At the BEEF-vdW level, Al10Cu4Ru [I4/mmm, #139] shows a density of states within about 0.4 eV of the Fermi level of 0.367 states/eV per atom.

According to HSE06 hybrid DFT, La substituting for Y in CaYSn2 [P4/mmm] (25% La) has a density of states within about 0.4 eV of the Fermi level of 0.471 states/eV per atom.

At the DFT (PBEsol) level, CuLaBaO4 [Fmm2, #42] (remark: doubtful: it relaxed to a cell whose proportions differ from the given one's by over 8%) shows a density of states within about 0.4 eV of the Fermi level of 0.272 states/eV per atom.

At the BLYP level, NiLa2(110) [C2/m, #12] (10.5 Å film) shows a density of states within about 0.2 eV of the Fermi level of 1.285 states/eV per atom.

At the r2SCAN meta-GGA level, a neutral Ca-on-Si antisite (Ca_Si) (4-fold site) in CuPt4Ca2Si3 [P-4m2, #115] (30-atom cell) shows a mean outward shift of the defect site's first shell of neighbours of 0.281 Å and a largest shift of a host atom of 0.284 Å.

According to TASK, the (100) face of barium trisulfide (BaS3) [Aea2, #41] (10.3 Å film) has an ionization potential of 4.35 eV.

At the HLE17 level, Ga2Ir2ScMg [P-3m1, #164] shows a density of states within about 0.2 eV of the Fermi level of 0.308 states/eV per atom.

At the r2SCAN meta-GGA level, Ba2PdSn3 [Fmmm] shows a lattice constant a of 9.530 Å, a lattice constant b of 10.12 Å and a lattice constant c of 16.52 Å.